{"compound": "tetragonal YLiF₄", "system": "hole transport", "method": "r²SCAN+SOC", "remark": "The holes are so heavy that they may hop rather than move in bands, which the calculation assumes", "Seebeck coefficient (1e+18 cm⁻³ doping, 300 K) [μV K⁻¹]": 867, "Seebeck coefficient (1e+19 cm⁻³ doping, 300 K) [μV K⁻¹]": 669, "Seebeck coefficient (1e+20 cm⁻³ doping, 300 K) [μV K⁻¹]": 470, "Seebeck coefficient (1e+21 cm⁻³ doping, 300 K) [μV K⁻¹]": 273}
{"compound": "InMg₂AgTe₄", "space_group": "I4̄2m", "system": "hole transport", "method": "HSE06+SOC", "Seebeck coefficient (1e+18 cm⁻³ doping, 300 K) [μV K⁻¹]": 501, "Seebeck coefficient (1e+19 cm⁻³ doping, 300 K) [μV K⁻¹]": 305, "Seebeck coefficient (1e+20 cm⁻³ doping, 300 K) [μV K⁻¹]": 132, "Seebeck coefficient (1e+21 cm⁻³ doping, 300 K) [μV K⁻¹]": 38}
{"compound": "Na3RhH6", "space_group": "Pnma", "system": "electrons", "method": "r²SCAN+SOC", "Seebeck coefficient (1e+18 cm⁻³ doping, 300 K) [μV K⁻¹]": -503, "Seebeck coefficient (1e+19 cm⁻³ doping, 300 K) [μV K⁻¹]": -307, "Seebeck coefficient (1e+20 cm⁻³ doping, 300 K) [μV K⁻¹]": -132, "Seebeck coefficient (1e+21 cm⁻³ doping, 300 K) [μV K⁻¹]": -36}
{"compound": "PtS₄F", "space_group": "P1̄", "system": "hole transport", "method": "r²SCAN+SOC", "Seebeck coefficient (1e+18 cm⁻³ doping, 300 K) [μV K⁻¹]": 559, "Seebeck coefficient (1e+19 cm⁻³ doping, 300 K) [μV K⁻¹]": 363, "Seebeck coefficient (1e+20 cm⁻³ doping, 300 K) [μV K⁻¹]": 191, "Seebeck coefficient (1e+21 cm⁻³ doping, 300 K) [μV K⁻¹]": 75}
{"compound": "Ca₂Se₃O₈", "space_group": "P1̄", "system": "mobile electrons", "method": "HSE06+SOC", "Seebeck coefficient (1e+18 cm⁻³ doping, 300 K) [μV K⁻¹]": -655, "Seebeck coefficient (1e+19 cm⁻³ doping, 300 K) [μV K⁻¹]": -457, "Seebeck coefficient (1e+20 cm⁻³ doping, 300 K) [μV K⁻¹]": -260, "Seebeck coefficient (1e+21 cm⁻³ doping, 300 K) [μV K⁻¹]": -82}
{"compound": "PbC₁₂N₄H₁₀Cl₂", "space_group": "P1̄", "system": "hole transport", "method": "r²SCAN+SOC", "Seebeck coefficient (1e+18 cm⁻³ doping, 300 K) [μV K⁻¹]": 698, "Seebeck coefficient (1e+19 cm⁻³ doping, 300 K) [μV K⁻¹]": 500, "Seebeck coefficient (1e+20 cm⁻³ doping, 300 K) [μV K⁻¹]": 301, "Seebeck coefficient (1e+21 cm⁻³ doping, 300 K) [μV K⁻¹]": 103}
{"compound": "V₂Bi₄O₁₁", "space_group": "P1̄", "system": "hole transport", "method": "HSE06+SOC", "Seebeck coefficient (1e+18 cm⁻³ doping, 300 K) [μV K⁻¹]": 646, "Seebeck coefficient (1e+19 cm⁻³ doping, 300 K) [μV K⁻¹]": 448, "Seebeck coefficient (1e+20 cm⁻³ doping, 300 K) [μV K⁻¹]": 255, "Seebeck coefficient (1e+21 cm⁻³ doping, 300 K) [μV K⁻¹]": 97}
{"compound": "tetragonal SnK₂Cl₆", "system": "hole transport", "method": "HSE06+SOC", "Seebeck coefficient (1e+18 cm⁻³ doping, 300 K) [μV K⁻¹]": 690, "Seebeck coefficient (1e+19 cm⁻³ doping, 300 K) [μV K⁻¹]": 493, "Seebeck coefficient (1e+20 cm⁻³ doping, 300 K) [μV K⁻¹]": 300, "Seebeck coefficient (1e+21 cm⁻³ doping, 300 K) [μV K⁻¹]": 135}
{"compound": "La₂CN₃Cl", "space_group": "Cmmm", "system": "mobile electrons", "method": "HSE06+SOC", "Seebeck coefficient (1e+18 cm⁻³ doping, 300 K) [μV K⁻¹]": -475, "Seebeck coefficient (1e+19 cm⁻³ doping, 300 K) [μV K⁻¹]": -280, "Seebeck coefficient (1e+20 cm⁻³ doping, 300 K) [μV K⁻¹]": -115, "Seebeck coefficient (1e+21 cm⁻³ doping, 300 K) [μV K⁻¹]": -52}
{"compound": "SmNaSe₂", "space_group": "R3̄m", "system": "hole transport", "method": "HSE", "Seebeck coefficient (1e+18 cm⁻³ doping, 300 K) [μV K⁻¹]": 600, "Seebeck coefficient (1e+19 cm⁻³ doping, 300 K) [μV K⁻¹]": 404, "Seebeck coefficient (1e+20 cm⁻³ doping, 300 K) [μV K⁻¹]": 221, "Seebeck coefficient (1e+21 cm⁻³ doping, 300 K) [μV K⁻¹]": 71}
{"compound": "Zn₇P₁₀", "space_group": "Fdd2", "system": "hole transport", "method": "r²SCAN+SOC", "Seebeck coefficient (1e+18 cm⁻³ doping, 300 K) [μV K⁻¹]": 565, "Seebeck coefficient (1e+19 cm⁻³ doping, 300 K) [μV K⁻¹]": 369, "Seebeck coefficient (1e+20 cm⁻³ doping, 300 K) [μV K⁻¹]": 191, "Seebeck coefficient (1e+21 cm⁻³ doping, 300 K) [μV K⁻¹]": 69}
{"compound": "CaInF5", "space_group": "C2/c", "system": "electrons", "method": "r²SCAN+SOC", "Seebeck coefficient (1e+18 cm⁻³ doping, 300 K) [μV K⁻¹]": -437, "Seebeck coefficient (1e+19 cm⁻³ doping, 300 K) [μV K⁻¹]": -244, "Seebeck coefficient (1e+20 cm⁻³ doping, 300 K) [μV K⁻¹]": -86, "Seebeck coefficient (1e+21 cm⁻³ doping, 300 K) [μV K⁻¹]": -22}
{"compound": "AgBiS₂O₈", "space_group": "R3̄", "system": "mobile electrons", "method": "r²SCAN+SOC", "Seebeck coefficient (1e+18 cm⁻³ doping, 300 K) [μV K⁻¹]": -560, "Seebeck coefficient (1e+19 cm⁻³ doping, 300 K) [μV K⁻¹]": -363, "Seebeck coefficient (1e+20 cm⁻³ doping, 300 K) [μV K⁻¹]": -180, "Seebeck coefficient (1e+21 cm⁻³ doping, 300 K) [μV K⁻¹]": -52}
{"compound": "In₂CaP₂", "space_group": "R3̄m", "system": "mobile electrons", "method": "HSE06+SOC", "Seebeck coefficient (1e+20 cm⁻³ doping, 300 K) [μV K⁻¹]": -91, "Seebeck coefficient (1e+21 cm⁻³ doping, 300 K) [μV K⁻¹]": -47}
{"compound": "SnCaF₆", "space_group": "Fm3̄m", "system": "hole transport", "method": "HSE06+SOC", "remark": "The holes are so heavy that they may hop rather than move in bands, which the calculation assumes", "Seebeck coefficient (1e+18 cm⁻³ doping, 300 K) [μV K⁻¹]": 830, "Seebeck coefficient (1e+19 cm⁻³ doping, 300 K) [μV K⁻¹]": 632, "Seebeck coefficient (1e+20 cm⁻³ doping, 300 K) [μV K⁻¹]": 433, "Seebeck coefficient (1e+21 cm⁻³ doping, 300 K) [μV K⁻¹]": 234}
{"compound": "BiSrS₂F", "space_group": "P4/nmm", "system": "hole transport", "method": "r²SCAN+SOC", "remark": "The undoped crystal's own electrons and holes change the coefficient by 10 μV/K or more up to 10¹⁸ per cm³ at 600 K and up to 10¹⁹ at 900 K, and the second set's often at heavier doping and lower temperature too. Those values, of which some even have their sign reversed, hang on the gap, and on giving electrons and holes the same relaxation time. r2SCAN usually makes a gap too narrow. HSE06 gives these bands a gap of 0.70 eV", "Seebeck coefficient (1e+18 cm⁻³ doping, 300 K) [μV K⁻¹]": 509, "Seebeck coefficient (1e+19 cm⁻³ doping, 300 K) [μV K⁻¹]": 311, "Seebeck coefficient (1e+20 cm⁻³ doping, 300 K) [μV K⁻¹]": 113, "Seebeck coefficient (1e+21 cm⁻³ doping, 300 K) [μV K⁻¹]": 22}
{"compound": "NbTe₄", "space_group": "P4/mcc", "system": "hole transport", "method": "HSE06+SOC", "Seebeck coefficient (1e+18 cm⁻³ doping, 300 K) [μV K⁻¹]": -7, "Seebeck coefficient (1e+19 cm⁻³ doping, 300 K) [μV K⁻¹]": -7, "Seebeck coefficient (1e+20 cm⁻³ doping, 300 K) [μV K⁻¹]": -7, "Seebeck coefficient (1e+21 cm⁻³ doping, 300 K) [μV K⁻¹]": -8}
{"compound": "BiKP₂S₆", "space_group": "P2₁", "system": "hole transport", "method": "HSE06+SOC", "Seebeck coefficient (1e+18 cm⁻³ doping, 300 K) [μV K⁻¹]": 607, "Seebeck coefficient (1e+19 cm⁻³ doping, 300 K) [μV K⁻¹]": 410, "Seebeck coefficient (1e+20 cm⁻³ doping, 300 K) [μV K⁻¹]": 225, "Seebeck coefficient (1e+21 cm⁻³ doping, 300 K) [μV K⁻¹]": 78}
{"compound": "ZnRb₂H₄", "space_group": "Pnma", "system": "hole transport", "method": "HSE06+SOC", "Seebeck coefficient (1e+18 cm⁻³ doping, 300 K) [μV K⁻¹]": 672, "Seebeck coefficient (1e+19 cm⁻³ doping, 300 K) [μV K⁻¹]": 474, "Seebeck coefficient (1e+20 cm⁻³ doping, 300 K) [μV K⁻¹]": 277, "Seebeck coefficient (1e+21 cm⁻³ doping, 300 K) [μV K⁻¹]": 96}
{"compound": "In₂BaO₄", "space_group": "P2₁/m", "system": "hole transport", "method": "HSE06+SOC", "Seebeck coefficient (1e+18 cm⁻³ doping, 300 K) [μV K⁻¹]": 733, "Seebeck coefficient (1e+19 cm⁻³ doping, 300 K) [μV K⁻¹]": 535, "Seebeck coefficient (1e+20 cm⁻³ doping, 300 K) [μV K⁻¹]": 339, "Seebeck coefficient (1e+21 cm⁻³ doping, 300 K) [μV K⁻¹]": 159}
{"compound": "ZnIn2Te2S2", "space_group": "P1", "system": "electrons", "method": "r²SCAN+SOC", "Seebeck coefficient (1e+18 cm⁻³ doping, 300 K) [μV K⁻¹]": -277, "Seebeck coefficient (1e+19 cm⁻³ doping, 300 K) [μV K⁻¹]": -106, "Seebeck coefficient (1e+20 cm⁻³ doping, 300 K) [μV K⁻¹]": -45}
{"compound": "Ag₂GeSe₂S", "space_group": "Cmc2₁", "system": "mobile electrons", "method": "r²SCAN+SOC", "remark": "The undoped crystal's own electrons and holes change the coefficient by 10 μV/K or more up to 10¹⁸ per cm³ at 900 K, and the second set's often at heavier doping and lower temperature too. Those values hang on the gap, and on giving electrons and holes the same relaxation time. r2SCAN usually makes a gap too narrow. HSE06 gives these bands a gap of 1.05 eV", "Seebeck coefficient (1e+18 cm⁻³ doping, 300 K) [μV K⁻¹]": -236, "Seebeck coefficient (1e+19 cm⁻³ doping, 300 K) [μV K⁻¹]": -86, "Seebeck coefficient (1e+20 cm⁻³ doping, 300 K) [μV K⁻¹]": -25}
{"compound": "InYBa₂Te₅", "space_group": "Cmc2₁", "system": "hole transport", "method": "r²SCAN+SOC", "remark": "The undoped crystal's own electrons and holes change the coefficient by 10 μV/K or more up to 10¹⁸ per cm³ at 900 K, and the second set's often at heavier doping and lower temperature too. Those values hang on the gap, and on giving electrons and holes the same relaxation time. r2SCAN usually makes a gap too narrow. HSE06 gives these bands a gap of 1.14 eV", "Seebeck coefficient (1e+18 cm⁻³ doping, 300 K) [μV K⁻¹]": 441, "Seebeck coefficient (1e+19 cm⁻³ doping, 300 K) [μV K⁻¹]": 254, "Seebeck coefficient (1e+20 cm⁻³ doping, 300 K) [μV K⁻¹]": 114, "Seebeck coefficient (1e+21 cm⁻³ doping, 300 K) [μV K⁻¹]": 23}
{"compound": "ordered CuInSe₁.₅S₀.₅", "space_group": "C2", "system": "mobile electrons", "method": "HSE06+SOC", "Seebeck coefficient (1e+18 cm⁻³ doping, 300 K) [μV K⁻¹]": -205, "Seebeck coefficient (1e+19 cm⁻³ doping, 300 K) [μV K⁻¹]": -69, "Seebeck coefficient (1e+20 cm⁻³ doping, 300 K) [μV K⁻¹]": -22}